Computed values

Compound & System & Method & Remark & Result \\
\hline
amorphous HfO$_2$ at an OH density of 6.7 nm⁻², with the O-Ru(C$_5$H$_5$)* product of RuCp2 + O-H* → O-Ru(C$_5$H$_5$)* + CpH & H2 adsorbed, 1.19 nm² cell, gas at 10 Pa & transition-state theory on ωB97M-V//r²SCAN+rVV10 & not checked against measurements; one patch of a glass that a learned potential made; the reference surface relaxed to a lower form & log10 of the equilibrium fractional coverage by the intact molecule, ignoring reactions (250 °C) -8.6 \\
bare Ru(0001) & bis(ethylcyclopentadienyl)ruthenium adsorbed on a full inhibitor layer of CF3C2H4SH (bound by CF3C2H4SH → C3H4SF3* + ½ H2; 5.7 per nm²), less one molecule per cell,, 1.57 nm² cell, gas at 10 Pa & transition-state theory on rev-vdW-DF2//r²SCAN+rVV10 & not checked against measurements; the reference layer relaxed to a lower form; with estimated vibrations & log10 of the equilibrium fractional coverage by the intact molecule, ignoring reactions (250 °C) -9.2 \\
clean TiN(100) & MoO2Cl2 adsorbed on a full inhibitor layer of benzaldehyde (bound by benzaldehyde → benzaldehyde*; 2.2 per nm²), less one molecule per cell,, 1.78 nm² cell, gas at 10 Pa & transition-state theory on r²SCAN+rVV10 & not checked against measurements; with estimated vibrations & log10 of the equilibrium fractional coverage by the intact molecule, ignoring reactions (400 °C) 0.0 \\
amorphous SiO$_2$ with 4.1 OH/nm² & Co(CO)3(NO) adsorbed, 1.45 nm² cell, gas at 10 Pa & transition-state theory on HSE06-D3(BJ)//r²SCAN+rVV10 & not checked against measurements; its electronic state is in doubt; one patch of a glass that a learned potential made; the slab has a lower form & log10 of the equilibrium fractional coverage by the intact molecule, ignoring reactions (250 °C) -7.1 \\
pristine W(110) & MoCl5 adsorbed on a full inhibitor layer of phenol (bound by phenol → C6H5O* + ½ H2; 2.7 per nm²), less one molecule per cell,, 1.48 nm² cell, gas at 10 Pa & transition-state theory on optB88-vdW//r²SCAN+rVV10 & not checked against measurements; with estimated vibrations & log10 of the equilibrium fractional coverage by the intact molecule, ignoring reactions (400 °C) 0.0 \\